Q: What does PET-OMat-S (machine-learned potential) give for Li2CaThTe4 (P2/m)?
A: The min. optical phonon freq. at Γ (imag. as negative) is 44.71 cm-1.

Q: What does PET-OMat-S (machine-learned potential) give for Cd2Zn5S5Te2 (R3m)?
A: The min. optical phonon freq. at Γ (imag. as negative) is 25.86 cm-1.

Q: What does DFT-HSE06 give for Y3Cd2Ag (P4/mmm)?
A: The min. optical phonon freq. at Γ (imag. as negative) is 69.12 cm-1.

Q: What does MACE-MPA-0 (machine-learned potential) give for HgPd2Pt8Zn (I4/mmm, no. 139)?
A: The min. optical phonon freq. at Γ (imag. as negative) is 45.21 cm-1.

Task: estimate the DFT-r2SCAN result for Al2As2InP (Cm, no. 8).
Answer: min. optical phonon freq. at Γ (imag. as negative) 76.02 cm-1, directionally averaged lattice thermal conductivity κL at room temperature 23.82 W/m·K and average lattice thermal conductivity of the isotopically pure crystal at room temperature 23.86 W/m·K

Q: What does MACE-MPA-0 (machine-learned potential) give for Ag5In (P-62m)?
A: The min. optical phonon freq. at Γ (imag. as negative) is 57.11 cm-1.

Task: estimate the r2SCAN+D3(BJ) result for GaH4Na (Cmcm, no. 63).
Answer: min. optical phonon freq. at Γ (imag. as negative) 33.70 cm-1, orientationally averaged electronic relative permittivity εr,∞ 2.853 and isotropically averaged refractive index n(λ → ∞) 1.689

Q: What does r2SCAN+rVV10 give for HfS3Se5Sn3 (P3m1, no. 156)?
A: The min. optical phonon freq. at Γ (imag. as negative) is 14.76 cm-1.

Task: estimate the DFT-PBEsol result for Al4Cu2MoNb (P-4m2, no. 115).
Answer: min. optical phonon freq. at Γ (imag. as negative) 112.8 cm-1, phonon-limited basal-plane resistivity at room temperature 46.85 μΩ-cm, 300 K lattice-scattering resistivity along c 50.12 μΩ-cm, electron-phonon coupling parameter 0.632 and electronic MFP λe (T = 300 K) 3.296 nm

Q: What does DFT-PBEsol give for PbSb2SnO6 (R3)?
A: The min. optical phonon freq. at Γ (imag. as negative) is -26.32 cm-1, the orientationally averaged electronic relative permittivity εr,∞ is 4.485, the isotropically averaged refractive index n(λ → ∞) is 2.118 and the birefringence (ne − no) is -0.038.

Q: What does PET-OMat-S (machine-learned potential) give for ScAu4 (I4/m)?
A: The min. optical phonon freq. at Γ (imag. as negative) is 68.26 cm-1.

Q: What does rev-vdW-DF2 give for h-BN (+1.2% biaxial strain in the (0001) plane)?
A: The min. optical phonon freq. at Γ (imag. as negative) is 52.65 cm-1.